Compound, Space group, System, Method, Remark, Result, experimental value
orthorhombic Ti2N2O, "Cmc21, #36", -, GGA-PBEsol, -, mean electronic relative permittivity 6.027; long-wavelength refractive index (mean over directions) 2.455, -
orthorhombic KAu2PSe4, "I222, #23", -, GGA-PBEsol, doubtful, mean electronic relative permittivity 7.932; long-wavelength refractive index (mean over directions) 2.816, -
monoclinic Mg4S2I3Br, "Cm, #8", -, EV93, -, mean electronic relative permittivity 4.282; long-wavelength refractive index (mean over directions) 2.069, -
orthorhombic Cs2Au2HfSe4, "C222, #21", -, GGA-PBEsol, doubtful, mean electronic relative permittivity 6.579; long-wavelength refractive index (mean over directions) 2.565, -
Ca2TeF2, P-3m1, -, DFT-LDA, doubtful, mean electronic relative permittivity 4.450; long-wavelength refractive index (mean over directions) 2.110, -
orthorhombic GaAl5As6, "Pmm2, #25", pressurized to 1 GPa, GGA-PBEsol, doubtful, mean electronic relative permittivity 10.08; long-wavelength refractive index (mean over directions) 3.174, -
Ba2ScNbO6, Amm2, -4.5% biaxial strain in the (010) plane, GGA-PBEsol, doubtful, mean electronic relative permittivity 5.316; long-wavelength refractive index (mean over directions) 2.305, -
tetragonal LiLa2AuO2Te2, "P-4m2, #115", -, GGA-PBEsol, doubtful, mean electronic relative permittivity 9.009; long-wavelength refractive index (mean over directions) 3.002, -
Ba4Sb2S, I4/mmm, -, AK13, -, mean electronic relative permittivity 6.992; long-wavelength refractive index (mean over directions) 2.644, -
monoclinic Al8P5As3, "Pm, #6", -, GGA-PBEsol, doubtful, mean electronic relative permittivity 8.753; long-wavelength refractive index (mean over directions) 2.958, -
cubic K2NaNF6, "Fm-3m, #225", -, AK13, -, mean electronic relative permittivity 2.360; long-wavelength refractive index (mean over directions) 1.536; birefringence (extraordinary less ordinary index) 0.000, -
α-lithium nitride, -, -, DFT-LDA, -, mean electronic relative permittivity 5.763; long-wavelength refractive index (mean over directions) 2.401, "refractive index = 2.12 (at 589 nm, only one index listed)"
tetragonal RbKP6, "I422, #97", -, GGA-PBEsol, doubtful, mean electronic relative permittivity 6.237; long-wavelength refractive index (mean over directions) 2.497, -
rhombohedral RbK2Cu3Bi2, "R-3m, #166", -, GGA-PBEsol, doubtful, mean electronic relative permittivity 9.869; long-wavelength refractive index (mean over directions) 3.142, -
rhombohedral Mg3La2O6, "R3m, #160", -, GGA-PBEsol, doubtful, mean electronic relative permittivity 4.010; long-wavelength refractive index (mean over directions) 2.002, -
tetragonal AuAlS2, "P42/m, #84", -, HLE16, -, mean electronic relative permittivity 3.116; long-wavelength refractive index (mean over directions) 1.765; birefringence (extraordinary less ordinary index) 0.004, -